(01-12)-oriented delafossite CuYO2 surface [R-3m, #166] / r²SCAN / ionization potential 4.6 eV
(0001)-oriented C36 Zn2Nb surface [P63/mmc, #194] / r²SCAN / surface energy 2.0 J/m²